Compound & System & Functional & Remark & Result \\
\hline
the aqueous oxidation of the Si-H bond of Si(OH)3-H by H2O2 with F⁻ & 3 further explicit waters, etchant at 1 mol/L, its parts already together, multistep oxidation & PBE0-D3(BJ)/SMD//B3LYP-D4 & this method missed its lab check; the change with temperature is unreliable & log10 of the Eyring rate constant per bond (s⁻¹) at 80 °C and 1 M preassociated etchant -0.8 \\
NH2O⁻-mediated Si–Ge bond scission in the SiGe model cluster Si(GeH3)3-GeH3 in water & 3 extra explicit H2O, [etchant] = 1 M, associative pathway & PBE0-D3(BJ)/SMD//B3LYP-D4 & this method missed its lab check; the change with temperature is unreliable; ωB97M-V's barriers for Ge and SiGe are far above those from measured etch rates & log10 of the reaction rate per bond in 1/s from the Eyring equation at 80 °C with 1 M etchant -0.8 \\
the aqueous cleavage of the Zn-O bond of Zn(OH)(H2O)2-OGa(OH)2(H2O) (a cluster model of an oxide of In, Ga, Zn or Sn, such as IGZO or ITO) by HF2⁻ & 3 further explicit waters, etchant at 1 mol/L, a path on which the metal first binds the new group & LC-ωPBE-D3(BJ)/SMD//B3LYP-D4 & this method missed its lab check; the change with temperature is unreliable; another path, with a much lower barrier, may be taken instead; rough, as its top isn't a saddle; the metal has fewer neighbors than in many solids, so may react far more easily than its film; the metal may hold too few waters; ωB97M-V's barriers on metals are below measured ones; forms with a further bridge, which can be much lower, were left out & log10 of the reaction rate per bond in 1/s from the Eyring equation at 80 °C with 1 M etchant 9.3 \\
Hf-O bond scission by aqueous OH⁻ in Hf(OSiH3)2(OH)-OSiH3 (a model cluster for Hf silicate) & extra explicit H2O: 3, etchant: 1 mol/L, reaction type: hydrolysis & PBE0-D3(BJ)/SMD//B3LYP-D4 & this method missed its lab check; the change with temperature is unreliable; the metal has fewer neighbors than in many solids, so may react far more easily than its film; the metal may hold too few waters; ωB97M-V's barriers on metals are below measured ones; forms with a further bridge, which can be much lower, were left out & log10 of the reaction rate per bond in 1/s from the Eyring equation at 80 °C with 1 M etchant 4.7 \\